First-principles data

HSE06 hybrid DFT predicts that ordered Si0.5Ge0.5 (space group No. 164) has a calculated minimum direct energy gap of 0.809 eV.

r2SCAN meta-GGA predicts that CuAu-ordered Ga0.5Al0.5N has a calculated minimum direct energy gap of 3.359 eV.

HSE06@PBE gives BeCdSeTe (space group Pmm2) a calculated minimum direct energy gap of 1.796 eV.

PBE0 gives LuCuS2 (space group P3m1) a calculated minimum direct energy gap of 3.890 eV.